Computed values

Ir(CH2CHCH2)(CH2CCH2)* dissociation into Ir(CH2CHCH2)* and CH2CCH2* on Ir(111) by rev-vdW-DF2 -> length of the breaking Ir-C bond in the transition state 2.82 angstrom, modulus of the imaginary harmonic frequency of the transition structure on a rigid slab 59 cm^-1, net Bader charge on the adsorbate in the activated complex -0.06 e, change in forward activation energy on including zero-point energy -0.03 eV